[r²SCAN ΔSCF on r²SCAN+rVV10 geometries] HfO2 (amorphous, 6.7 surface OH per nm²), surface O atom (bonded to H and Hf, and to Zr of the adsorbate; level with the adsorbate-free surface's top heavy atom; one of 2 alike) beside reacted Zr(NMe2)4 (turned into C8H25N4Zr (with H from the slab, on Hf and O)), θ = 0.84 nm⁻² (remark: its lab check passed, but had no case like this; one small patch, and a learned potential made the glass; other products may be lower): O 1s binding energy (referenced to the vacuum level of the adsorbate-free surface, calibrated to one measured line) = 536.26 eV, O 1s binding energy shift relative to the substrate peak = 1.91 eV, O 1s CLS in the initial-state approximation, relative to the substrate peak = 0.95 eV, O 1s XPS shift due to final-state effects, measured from the substrate's own peak = 0.96 eV
[HSE06 ΔSCF on r²SCAN+rVV10 geometries] α-cristobalite SiO2(101) with 4.9 single silanols per nm², surface O atom (bonded to Si, and to Si of the adsorbate; 0.3 Å below the adsorbate-free surface's top heavy atom) beside the adsorbed product of the step O-SiMe3* + SiH2Cl2 → O-SiH2Cl* + SiMe3Cl (earlier: SiMe3(NMe2) binds at O-H and loses NMe2 as HNMe2), coverage 0.61 per nm² (remark: its lab check passed, but had no case like this; the product may have lower forms): O 1s binding energy (referenced to the vacuum level of the adsorbate-free surface, calibrated to one measured line) = 538.17 eV, O 1s binding energy shift relative to the substrate peak = 0.21 eV
[PBEsol ΔSCF on r²SCAN+rVV10 geometries] bare α-Al2O3 (0001) substrate, surface O atom (bonded to 2 Al, and to Mo of the adsorbate; 0.4 Å above the adsorbate-free surface's top heavy atom) beside reacted MoF6 (split into F4Mo (on Al and O) and 2 × F (on Al)), θ = 0.73 nm⁻² (remark: its lab check passed, but had no case like this; other products may be lower; less sure, as electrons probably drifted into a level that the hole pulls down): O 1s binding energy (referenced to the vacuum level of the adsorbate-free surface, calibrated to one measured line) = 537.04 eV, O 1s binding energy shift relative to the substrate peak = 1.58 eV
[RPBE ΔSCF on r²SCAN+rVV10 geometries] gaseous (hexafluoroacetylacetonato)(vinyltrimethylsilane)copper (Cu(hfac)(vtms)), O atom (bonded to C and Cu; one of 2 alike), isolated molecule (remark: its lab check passed, but lacked some of these elements): O 1s ionization potential (IP, relative to vacuum, aligned to one experimental line) = 537.94 eV, O 1s binding energy shift relative to O bonded to 2 H in gas-phase H2O = -1.96 eV
[r²SCAN ΔSCF on r²SCAN+rVV10 geometries] 0.25 ML O(hcp)/Ru(0001)-(2×2), surface O atom (bonded to Ru, and to W of the adsorbate; 0.8 Å above the adsorbate-free surface's top heavy atom) beside intact adsorbed WF6, θ = 0.99 nm⁻² (remark: its lab check passed, but had no case like this; partly dissociated, with a bond stretched by over 18%; a bond of the surface opens): O 1s core-level binding energy (CLBE, Fermi-level reference, aligned to one measured peak) = 530.23 eV
[HSE06 ΔSCF on r²SCAN+rVV10 geometries] clean InP(110), O atom (bonded to H and C, and to In of the surface) of intact adsorbed EtOH, θ = 0.68 nm⁻² (remark: its lab check passed, but had no case like this): O 1s binding energy (referenced to the vacuum level of the adsorbate-free surface, calibrated to one measured line) = 538.04 eV
[HSE06 ΔSCF on r²SCAN+rVV10 geometries] bare monoclinic ZrO2(-111), surface O atom (bonded to H and 2 Zr; 0.1 Å above the adsorbate-free surface's top heavy atom) beside reacted HF (split into F (on Zr) and H (on O)), coverage 0.75 per nm² (remark: its lab check passed, but had no case like this; other products may be lower): O 1s binding energy (referenced to the vacuum level of the adsorbate-free surface, calibrated to one measured line) = 536.93 eV, O 1s binding energy shift relative to the substrate peak = 1.75 eV
[PBEsol ΔSCF on r²SCAN geometries] amorphous HfO2 between TiN(001) electrodes, added O atom (bonded to 1 Ti at 1.89 Å and 2 Hf at 2.00 to 2.05 Å; 1.7 Å into the amorphous HfO2 from the electrode's outer plane) at interstitial O (1.7 Å into the amorphous HfO2 from the electrode's outer plane) in a stack (remark: atoms' shifts narrowly missed their lab check; one small model of the interface; the stack has a lower, rebuilt form; includes a wider rearrangement of the stack; atoms move off their sites; the oxide's binding energies are probably too high): O 1s core-electron binding energy (CEBE) from the Fermi level, with one-line calibration to experiment = 530.53 eV
[PBEsol ΔSCF on r²SCAN+rVV10 geometries] InGaZnO4 (amorphous, 6.9 surface OH per nm²), surface O atom (bonded to 2 H and Zn; donating an H bond to Cl, donating 2 H bonds to O; 0.2 Å below the adsorbate-free surface's top heavy atom) beside reacted ClF3 (split into ClF2O (with O from the slab, on In) and F (on In)), θ = 0.86 nm⁻² (remark: its lab check passed, but had no case like this; one small patch, and a learned potential made the glass; the surface is metastable, as it has a lower form; other products may be lower): O 1s binding energy (referenced to the vacuum level of the adsorbate-free surface, calibrated to one measured line) = 537.92 eV, O 1s binding energy shift relative to the substrate peak = 3.28 eV
[r²SCAN ΔSCF on r²SCAN+rVV10 geometries] bare Ir(111), O atom (bonded to O, and to Ir of the surface; one of 2 alike) of intact adsorbed O2, coverage 0.98 per nm²: O 1s core-level binding energy (CLBE, Fermi-level reference, aligned to one measured peak) = 530.69 eV
[HSE06 ΔSCF on r²SCAN+rVV10 geometries] gaseous butanal, O atom (bonded to C), one molecule in free space: O 1s ionization potential (IP, relative to vacuum, aligned to one experimental line) = 538.20 eV, O 1s binding energy shift relative to O bonded to 2 H in gas-phase H2O = -1.70 eV
[PBEsol ΔSCF on r²SCAN+rVV10 geometries] Mo(110)-(2×1) with 0.5 ML of O in threefold hollow sites, surface O atom (bonded to 3 Mo, and to Hf of the adsorbate; 0.1 Å above the adsorbate-free surface's top heavy atom; one of 2 alike) beside intact adsorbed HfCl4, θ = 0.89 nm⁻² (remark: its lab check passed, but had no case like this; at best metastable, as a reacted form is lower): O 1s core-level binding energy (CLBE, Fermi-level reference, aligned to one measured peak) = 530.98 eV
[RPBE ΔSCF on r²SCAN+rVV10 geometries] adsorbate-free Co(0001), O atom (in ClMoO2; bonded to Mo) of reacted MoO2Cl2 (split into ClMoO2 (on Co) and Cl (on Co)), θ = 1.19 nm⁻² (remark: its lab check passed, but had no case like this; other products may be lower): O 1s core-level binding energy (CLBE, Fermi-level reference, aligned to one measured peak) = 529.82 eV
[RPBE ΔSCF on r²SCAN+rVV10 geometries] adsorbate-free Rh(111), O atom (bonded to C and Si, and to Rh of the surface) of intact adsorbed SiMe3(OMe), θ = 1.01 nm⁻² (remark: its lab check passed, but had no case like this): O 1s core-level binding energy (CLBE, Fermi-level reference, aligned to one measured peak) = 532.20 eV
[r²SCAN ΔSCF on r²SCAN+rVV10 geometries] chlorinated rutile TiO2(110), with 2.6 terminal Cl and 2.6 bridging Cl per nm², surface O atom (bonded to 3 Ti; 2.4 Å below the surface's top heavy atom; one of 12 alike) (remark: its lab check passed, but had no case like this): O 1s ionization potential (IP, relative to vacuum, aligned to one experimental line) = 536.58 eV, O 1s binding energy shift relative to the substrate peak = 0.01 eV, O 1s CLS in the initial-state approximation, relative to the substrate peak = -0.11 eV, O 1s XPS shift due to final-state effects, measured from the substrate's own peak = 0.12 eV
[r²SCAN ΔSCF on r²SCAN+rVV10 geometries] bare RuAl(110), O atom (in C4H10AlO; bonded to C and Al, and to Al of the surface) of reacted AlMe2(OiPr) (split into C4H10AlO (on Al and Ru) and CH3 (on Ru)), coverage 1.00 per nm² (remark: its lab check passed, but had no case like this; other products may be lower): O 1s core-level binding energy (CLBE, Fermi-level reference, aligned to one measured peak) = 531.50 eV